According to PBEsol, Mg2Ag6B (space group Fm-3m, No. 225) has an energy of formation of 0.06 eV per atom. According to r2SCAN+SOC, CaLaRu2Sn2 (space group P4mm, No. 99) (under biaxial strain of +1.5% in the (001) plane) has a density of states within about 0.2 eV of the Fermi level of 0.562 states/eV per atom, an energy relative to the unstrained cell of 6.117 meV/atom and a mean in-plane stress, positive in tension of 2.647 GPa.